DFT results

Calculations on a Ga atom (with a share of the trapped electrons; neighbours O at 1.88, 1.89, 2.17 and 2.28 Å; nearest metal Zn at 2.30 Å; 2.79 Å from the defect) at an O vacancy holding one H (charge -1; as H on metal; the missing O was bonded to 3 Ga; nearest metals Ga at 1.5 Å, Ga at 2.0 Å, Zn at 2.7 Å, Ga at 2.8 Å and Zn at 3.4 Å) in amorphous Ga-Zn oxide (Ga:Zn = 2:1) with HSE06 ΔSCF on r2SCAN geometries (remark: not checked against measurements; a learned potential made the glass; metals trap two of the electrons; without the cell's charged background, about 0.2 eV higher per unit of positive charge) yield a core-level Ga 2p binding-energy shift (relative to its element's mean in the defect-free film) of -1.08 eV.
Calculations on a Ga atom (bonded to 3 O at 2.00 to 2.21 Å; 1.8 Å from the defect's centre; 0.9 Å into the amorphous Al2O3 from the interface) at an O vacancy (charge 0; 1.9 Å into the amorphous Al2O3 from the interface) in a stack of a-Al2O3 on a-InGa3Zn2O8 with PBEsol ΔSCF on HSE06 geometries (remark: atoms' shifts narrowly missed their lab check; one small model of the interface; includes this model's interface dipole) yield a core-level Ga 2p binding-energy shift (relative to the mean line inside the amorphous InGa3Zn2O8 without the defect) of -0.38 eV, an initial-state part of the Ga 2p shift (relative to the mean line inside the amorphous InGa3Zn2O8 without the defect) of 0.05 eV and a final-state (screening) part of the Ga 2p shift (relative to the mean line inside the amorphous InGa3Zn2O8 without the defect) of -0.43 eV.